{"formula": "IGZO", "sg": "#10", "case": "Sb dopant on a Ga site, Ga and Zn ordered in rows, charge +2, atom: Ga with 4 O at 1.86 to 1.95 Å, 3.2 Å from the defect", "xc": "HSE06 ΔSCF on r2SCAN geometries", "remark": "such values missed their lab check, which had only other elements", "Ga 2p core-level shift relative to the perfect crystal [eV]": 1.07}